Na₂Y₂NpS₆ [No. 12] by r²SCAN+rVV10 => magnitude of the Np spin magnetic moment with spin-orbit coupling 2.76 μ_B
NiSbO₄ [No. 74] by r²SCAN+U shifted to the HSE06 gap => calculated blueshift of the absorption onset from the bandgap 0.35 eV, absorption threshold for vertical transitions at α = 10 μm⁻¹ 2.72 eV, 589 nm absorption coefficient due to k-conserving transitions 0.00 per μm, theoretical maximum power conversion efficiency of a 0.5 μm thick solar cell from direct absorption 8.2 %
V2WMo [Fm-3m] by r2SCAN => N(EF) including spin-orbit coupling 0.72 per eV per atom
BaY₂Zn₆ [No. 191] by r2SCAN => bare conduction-electron plasma energy Ep 4.22 eV, smallest eigenvalue of the unscreened plasma frequency tensor 3.91 eV, lowest-energy plasmon 11.74 eV, localised surface plasmon Q factor (−ε1/ε2) for 633 nm light 0.69, solar absorptivity of the opaque material 36 %, VLT (10 nm film) 42 %
SrPdGe₂Si [No. 107] by r2SCAN => Bader volume averaged over Sr sites 18.1 Å3, Bader volume averaged over Pd sites 21.8 Å3, Bader volume averaged over Ge sites 19.9 Å3, Bader volume averaged over Si sites 19.8 Å3
SrPt₂Cd₄ [No. 136] by r2SCAN => resistivity–mean free path product along the worst axis 18.6 ×10⁻¹⁶ Ω m²
MnPdCuAu [No. 119] by r2SCAN => electron occupation of the 3d subshell per manganese atom 5.5, Mn 3d-band center vs. EF (occupied states) -3.63 eV, electron occupation of the 4d subshell per palladium atom 9.5, Pd 4d-band center vs. EF (occupied states) -3.37 eV, electron occupation of the 3d subshell per copper atom 9.8, Cu 3d-band center vs. EF (occupied states) -2.83 eV
BaIrZn₂Sn [No. 123] by r2SCAN => intraband plasma frequency 3.38 eV, rms electron group velocity at EF 4.40 ×10⁵ m/s, resistivity–mean free path product (ρλ) 20.4 ×10⁻¹⁶ Ω m²